DFT results

| formula | symmetry | system | functional | remark | isotropic ¹⁴N hyperfine coupling a [MHz] | axial ¹⁴N hyperfine coupling b (A∥ = a + 2b) [MHz] | quadrupole coupling eQVzz/h of ¹⁴N [MHz] | net spin on the atom (in its Voronoi cell) [electrons] |
|---|---|---|---|---|---|---|---|---|
| α-quartz silicon dioxide | No. 154 | N replacing O paired with As replacing Si (N_O–As_Si), charge -1, spin 1/2, about C1 symmetry, nucleus: N with 1 Si at 1.64 Å and 1 As at 1.70 Å, part of the defect, 1.7 Å from the atom with the most spin | PBEsol on HSE06 geometries | this charge is never the stable one | 9.89 | 6.19 | 2.79 | 0.110 |
| Si2N2O | Cmc21 | Zn on Si's site, charge +1, spin 3/2, about C1 symmetry, nucleus: N with 2 Si at 1.74 to 1.75 Å and 1 Zn at 1.92 Å, 3.02 Å from the atom with the most spin | PBEsol on HSE06 geometries | not fully relaxed | 4.86 | 8.46 | 2.74 | 0.565 |